Simulation summary

Within rev-vdW-DF2, WF6 adsorbed on bare Nb(110) (coverage 0.81 per nm², intact) (remark: the same calculation in r2SCAN+rVV10 missed its lab check; partly dissociated, with a bond stretched by over 18%; at best metastable, as a reacted form is lower in r2SCAN+rVV10) is found to have an adsorption energy, defined as E(adsorbate/surface) − E(surface) − E(free adsorbate) of -2.50 eV.
Within CCSD(T)//ωB97X-D3(BJ), the exchange reaction NiCl2(g) + GeH4(g) → NiHCl(g) + GeH3Cl(g) (remark: not checked against measurements; a large T1 diagnostic) is found to have an enthalpy change of the reaction at 298 K of 85.2 kJ/mol.
Within RPBE on rescaled r2SCAN geometries, a freestanding 0.21-nm-thick (100)-oriented thin film of dimolybdenum nitride (I4_1/amd) (1-atom-thick layer) is found to have a N(EF) of 1.32 states/(eV atom).
Sc-N bond breaking by HF(aq) in ScN modeled as a Sc(OH)F(H2O)-NHSc(OH)2(H2O) cluster (extra explicit waters: 3, etchant: 1 M, path: new group binds to the metal first) was studied in ωB97M-V/C-PCM//B3LYP-D4 (remark: this method missed its lab check; includes the metal's uptake of water; the metal may hold too few waters; forms with a further bridge, which can be much lower, were left out), where its relative Gibbs energy of the pre-reactive complex (25 °C, separated reactants as zero) equals -123.4 kJ/mol, its Gibbs free energy change at 25 °C from the separated reactants to transition state 1 (Sc-F bond-forming step) equals -96.1 kJ/mol, its Gibbs free energy of the intermediate (bond intact, new non-water ligand on the metal) relative to the separated reactants at 25 °C equals -148.3 kJ/mol, its free-energy change from the separated reactants to the second transition state (Sc–N bond scission accompanied by hydrogen transfer) at 25 °C equals -110.6 kJ/mol and its free energy of the product complex with respect to the isolated reactants at 25 °C equals -221.7 kJ/mol.
Within r2SCAN on HSE06 geometries, the F-N pair (F_O–N_O) in zircon-type hafnium(IV) silicate (charge +1, spin 1/2, about Cs symmetry, nucleus: Si with 3 O at 1.62 to 1.63 Å and 1 N at 1.74 Å, 1.74 Å from the atom with the most spin) is found to have a spin density integrated over the atom's Voronoi cell of 0.010 electrons.
A C atom (bonded to 2 H and 2 C) of intact adsorbed (3-dimethylaminopropyl)dimethylindium on amorphous InGaZnO4 with 6.9 OH per nm² (coverage 0.86 per nm²) was studied in r2SCAN ΔSCF on r2SCAN+rVV10 geometries (remark: its lab check passed, but had no case like this; one small patch, and a learned potential made the glass; the surface is metastable, as it has a lower form; partly dissociated, with a bond stretched by over 18%; a bond of the surface opens), where its C 1s core-level binding energy (CLBE, from the surface's pre-adsorption vacuum level, aligned to one measured peak) equals 289.53 eV.
Within rev-vdW-DF2 on r2SCAN+rVV10 geometries, the reaction Al-O + H2 → Al-H + H-O of one molecule with one Al-O bond in amorphous Zr2Al2O7 (at one 1.73 Å bond picked as typical, with the attacked Al bonded to 4 O, and the leaving O to 2 Al and 1 Zr at angles of 117° and 130° to the bond) (remark: barely checked against measurements; a learned potential made the glass; other bonds change too; probably about 0.2 eV too low, to judge by coupled cluster on molecules; the search is unsure in glasses with a metal; the attacked bond doesn't fully break) is found to have a relative TS energy ΔETS (w.r.t. the gas-phase reactant and guest-free glass) of 2.30 eV.
the gas-phase dissociative electron attachment e⁻ + IrCp(vtms) → Ir(vtms) + Cp⁻ (vtms: vinyltrimethylsilane) was studied in r2SCAN-D4//ωB97X-D3(BJ) (remark: not checked against measurements), where its thermochemical threshold Eth(0 K) equals 2.46 eV.